DFT results

| compound | space group | case | theory | E_form [eV/atom] | observed |
|---|---|---|---|---|---|
| CaV₂O₆ | Cm, No. 8 | spin-paired calculation | r2SCAN | -2.8 | CaV2O6 (C2/m): formation enthalpy -2329.3 kJ/mol (single crystal, 298 K) |
| FeBe₂ | Fd3̄m, No. 227 | - | r2SCAN | -0.2 | - |
| TiCuGaGe | P4/nmm, No. 129 | - | r2SCAN+rVV10 | -0.3 | - |
| Mn2CuZn | Fm-3m | - | r2SCAN | -0.1 | - |
| Ca₂BeIrO₆ | Pc, No. 7 | - | r2SCAN | -2.2 | - |
| Li3MnF5 | Cmc21 | - | PBE | -2.7 | - |
| V₃O₂N₂H | P6̄m2, No. 187 | - | PBE | -1.4 | - |
| CoAlB | P4/nmm, No. 129 | - | r2SCAN | -0.2 | - |
| Y₃UO₆ | R3̄, No. 148 | - | r2SCAN+U | -3.7 | - |
| Zn₃Ga₂Te₂O₁₂ | C2, No. 5 | - | r2SCAN | -1.5 | - |
| Li₅Mn₂CoP₂H₄ | Fmmm, No. 69 | - | r2SCAN | -0.4 | - |
| PdSb₂ | C2/m, No. 12 | spin-paired calculation | r2SCAN | -0.1 | - |
| LiSiO(OH)₃ | P1, No. 1 | - | r2SCAN+rVV10 | -1.9 | - |
| WS₂ | R3̄m, No. 166 | - | r2SCAN+rVV10 | -0.9 | WS2 (hexagonal, P63/mmc): formation enthalpy -259.4 kJ/mol (298 K) |
| defect chalcopyrite HgIn₂Te₄ | I4̄, No. 82 | - | r2SCAN+rVV10 | -0.4 | - |
| NaSbS₂ | Pnma, No. 62 | - | PBE | -0.7 | - |
| Na₂ZrF₆ | P3̄1m, No. 162 | - | r2SCAN0 | -3.7 | - |
| TlF₃ | C2, No. 5 | spin-paired calculation | r2SCAN+rVV10 | -2.0 | TlF3 (Pnma): formation enthalpy -573.2 kJ/mol (298 K) |
| Cr₂TiAsO₈ | Imm2, No. 44 | - | r2SCAN | -2.3 | - |
| LuBiO₃ | Pna2₁, No. 33 | - | r2SCAN | -2.5 | - |
| ZnFe₂TcO₆ | R3̄, No. 148 | - | r2SCAN | -1.6 | - |
| LaSc₃S₆ | C2/m, No. 12 | - | r2SCAN | -2.3 | - |
| CrGeF₇ | Imma, No. 74 | - | r2SCAN+U+rVV10 | -2.8 | - |
| Gd₂Ir₂CuSi₃ | Amm2, No. 38 | - | r2SCAN | -1.0 | - |
| B₂CS | I4̄2d, No. 122 | - | r2SCAN | -0.2 | - |
| Li₂Pt₃S₄ | Immm, No. 71 | - | r2SCAN | -0.8 | - |
| FeP₂O₇ | P2₁, No. 4 | - | r2SCAN | -2.0 | - |
| Li₄CaAs₂ | R3̄m, No. 166 | - | r2SCAN+rVV10 | -1.0 | - |
| HgThTe | P4/nmm, No. 129 | - | r2SCAN+rVV10 | -0.9 | - |
| LaIrSi | I4₁md, No. 109 | - | r2SCAN | -1.0 | - |
| NaVCl3 | P312 | - | r2SCAN+U | -1.8 | - |
| CuFeF₆ | P4₂/n, No. 86 | - | r2SCAN+U | -2.2 | - |